Simulation summary

| compound | case | functional | remark | result |
|---|---|---|---|---|
| gaseous InMe2(iBu) | name: isobutyldimethylindium | ωB97M-V//ωB97X-D3(BJ) | not checked against measurements | vertical ionization energy 8.59 eV; adiabatic ionization energy 7.58 eV; adiabatic electron affinity 0.27 eV; anion vertical detachment energy 1.02 eV |
| gaseous Ge(OAc)2 | name: bis(acetato)germanium | B2GP-PLYP-D3(BJ)//ωB97X-D3(BJ) | not checked against measurements | vertical ionization energy 9.36 eV; adiabatic ionization energy 8.64 eV; adiabatic electron affinity (the anion is rearranged) 0.70 eV; anion vertical detachment energy (the anion is rearranged) 1.84 eV |
| gaseous RhH | name: rhodium monohydride | PBE0-D3(BJ)//ωB97X-D3(BJ) | not checked against measurements | vertical ionization energy 8.56 eV; adiabatic ionization energy 8.54 eV; vertical electron affinity 0.79 eV; adiabatic electron affinity 0.80 eV; anion vertical detachment energy 0.79 eV |
| gaseous (CH2SiH3)2 | name: 1,4-disilabutane | ωB97M-V//ωB97X-D3(BJ) | - | vertical ionization energy 10.11 eV; adiabatic ionization energy 9.10 eV |
| gaseous AsMe2(iPr) | name: isopropyldimethylarsine | r²SCAN-D4//ωB97X-D3(BJ) | this method's mean absolute error is over its lab check's limit | vertical ionization energy 8.26 eV |
| gaseous ZnCl(hfac) | name: chloro(hexafluoroacetylacetonato)zinc | ωB97M-V//ωB97X-D3(BJ) | not checked against measurements | vertical ionization energy 10.49 eV; adiabatic ionization energy 10.00 eV; vertical electron affinity 1.70 eV; adiabatic electron affinity 2.24 eV; anion vertical detachment energy 2.70 eV |
| gaseous MoO2Cl(NH2) | name: amidochlorodioxomolybdenum | ωB97M-V//ωB97X-D3(BJ) | not checked against measurements | vertical ionization energy 10.95 eV; adiabatic ionization energy 10.36 eV; vertical electron affinity 0.95 eV |
| gaseous Si(iPr)4 | name: tetraisopropylsilane | B2GP-PLYP-D3(BJ)//ωB97X-D3(BJ) | not checked against measurements | vertical ionization energy 9.00 eV; adiabatic ionization energy 8.16 eV |
| gaseous Mg(NMe2) | name: (dimethylamido)magnesium | ωB97M-V//ωB97X-D3(BJ) | not checked against measurements | vertical ionization energy 6.98 eV; vertical electron affinity 1.11 eV; adiabatic electron affinity 1.22 eV; anion vertical detachment energy 1.25 eV |
| gaseous GeH2Ph | name: dihydrido(phenyl)germanium | r²SCAN-D4//ωB97X-D3(BJ) | not checked against measurements | vertical ionization energy 7.53 eV; adiabatic ionization energy 6.87 eV; vertical electron affinity 1.15 eV; adiabatic electron affinity 1.69 eV; anion vertical detachment energy 2.17 eV |
| gaseous SiF2Cl | name: chlorodifluorosilyl radical | PBE0-D3(BJ)//ωB97X-D3(BJ) | not checked against measurements | vertical ionization energy 10.11 eV; vertical electron affinity 1.63 eV; anion vertical detachment energy 3.37 eV |
| gaseous ZrEt | name: ethylzirconium | ωB97M-V//ωB97X-D3(BJ) | not checked against measurements; a ground state's spin is unsure | vertical ionization energy 6.11 eV; adiabatic ionization energy (the cation is rearranged) 5.78 eV; vertical electron affinity 0.52 eV; adiabatic electron affinity 0.61 eV |